DFT results

formula & system & functional & remark & result \\
\hline
initially bare Al(110), after adsorbing 13.3 H per nm² & reaction H(g) → H(surface), 0.90 nm² cell & r²SCAN+rVV10 & this method missed its lab check; a rebuilt layer, which a real surface needn't reach & mean differential reaction energy over the range from zero to this coverage -2.36 eV \\
initially bare MgO(100) after substitution of 2.8 O per nm², each by 2 Br & reaction O(surface) + 2 HBr(g) → 2 Br(surface) + H2O(g), periodic surface cell, 1.41 nm² in area & RPBE//r²SCAN+rVV10 & not checked against measurements; a rebuilt layer, which a real surface needn't reach & mean differential reaction energy over the range from zero to this coverage -0.53 eV; mean differential reaction energy over the coverage step from 0.7 per nm² to this coverage -0.56 eV \\
OH-terminated a-Al$_{2}$O$_{3}$ (rearranged) after substitution of F for 0.9 OH per nm² & reaction OH(surface) + HF(g) → F(surface) + H2O(g), periodic surface cell, 1.11 nm² in area & rev-vdW-DF2//r²SCAN+rVV10 & not checked against measurements; one patch of a glass that a learned potential made & mean differential reaction energy over the range from zero to this coverage -0.55 eV \\
Si$_{0.5}$Ge$_{0.5}$(100)-(2×1), with one H on each dimer atom, after adsorbing 0.8 HF per nm² & reaction HF(g) → HF(surface, split or whole), periodic surface cell, 1.23 nm² in area & HSE06//r²SCAN+rVV10 & r2SCAN+rVV10 missed its lab check on metals; a rebuilt layer, which a real surface needn't reach; one random arrangement of the alloy & mean differential reaction energy over the range from zero to this coverage -0.90 eV \\